According to r2SCAN+U, Ni2Mn3W(PO4)6 (P1, No. 1) has a P 3p orbital occupancy per atom of 1.0, a VBM-referenced center of mass of the occupied P 3p partial DOS of -6.75 eV, an O 2p orbital occupancy per atom of 5.0 and a VBM-referenced center of mass of the occupied O 2p partial DOS of -4.73 eV.